First-principles data

According to TASK on r2SCAN geometries, InGaZnO4 (R3m) containing 3.1×10²¹ cm⁻³ of Ca_Zn defects (25% of Zn sites) (Ga and Zn ordered into separate layers, periodic impurities in the neutral charge state, lattice vectors from r2SCAN before doping, SOC off) (remark: not checked against measurements) has a ratio of free-carrier concentration in the host bands to dopant concentration of 0.00.
According to r2SCAN, H interstitial in amorphous In-Zn-O (In:Zn = 2:1) (charge +1, hydroxyl O bonded to Zn at 2.06 Å and In at 2.23 and 2.31 Å, next O at 1.85 Å from H) (remark: a learned potential made the glass; this method's wavenumbers just missed their lab check) has a harmonic ν(O-H) of 3418 cm⁻¹, a bond length d(O-H) of 0.980 Å and a net atomic charge of H from Bader analysis of 0.61 e.
According to scalar-relativistic r2SCAN, an isolated pair of neutral C and Zn atoms (lowest electronic state found, relative to the separate atoms) (remark: not checked against measurements) has an interatomic potential at 1.5 Å of 0.614 eV, an interatomic potential at 1.6 Å of -0.457 eV and an interatomic potential at 1.8 Å of -1.359 eV.
At the PBEsol + Landauer transport level, an Al-rich APB in CsCl-structure ScAl, boundary plane (1 0 0), APB vector 1/2[1 -1 1] (remark: the same calculation in r2SCAN missed its lab check on pure metals' clean boundaries; without spin, though a magnetic state lies lower) shows an areal resistance of 2.16 fΩ m², a mean probability of electron backscattering at the interface of 44.8 % and a Landauer G/A of 0.2077 ×10¹⁵ S/m².